Calculated properties

CsIrO$_{4}$ in I4$_{1}$/a by r2SCAN -> electron effective mass in the ab plane 19 m_e, c-axis electron effective mass 27 m_e
MgCdMnTe$_{3}$ in P3m1 by r2SCAN+rVV10 -> electron effective mass in the ab plane 1.1 m_e, c-axis electron effective mass 8.3 m_e
FeSeO$_{4}$·H$_{2}$O in C2/c by r2SCAN+U -> effective mass of electrons at an angle of 13° to the normal of the (100) plane 0.53 m_e, electron effective mass m$_{e}$* along the b direction 0.54 m_e, m$_{e}$* at 13° from c 0.61 m_e
Sc$_{2}$HfS$_{5}$ in Cmcm by r2SCAN -> electron m* (∥ a) 0.69 m_e, electron effective mass m$_{e}$* along the b direction 1.1 m_e, c-axis electron effective mass 1.3 m_e
In$_{2}$AlAs$_{3}$ in I$\bar{4}$m2 by r2SCAN+rVV10 -> electron effective mass in the ab plane 0.062 m_e, c-axis electron effective mass 0.084 m_e
NaGaPaCl$_{6}$ in P$\bar{3}$1c by r2SCAN+rVV10 -> electron effective mass in the ab plane 31 m_e, c-axis electron effective mass 34 m_e
BiCdInS4 in Imma by r2SCAN+rVV10 -> electron m* (∥ a) 0.20 m_e, electron effective mass m$_{e}$* along the b direction 0.27 m_e, c-axis electron effective mass 0.31 m_e
CaAgF$_{4}$ in I4/mcm by r2SCAN -> c-axis electron effective mass 40 m_e